Simulation summary

| compound | symmetry | theory | atomic volume [Å³/atom] |
|---|---|---|---|
| cubic Na4 Nb1 O12 Ta3 | Im3̄m | SevenNet-0 (machine-learned potential) | 12.7 |
| tetragonal Cu6 Sc1 Y1 | P4/mmm | MACE-MPA-0 (machine-learned potential) | 15.4 |